{"formula": "ScSeS", "sg": "P21, No. 4", "xc": "r2SCAN", "remark": "has imaginary modes; without LO-TO splitting", "highest-frequency Γ mode without LO–TO splitting [cm^-1]": 323}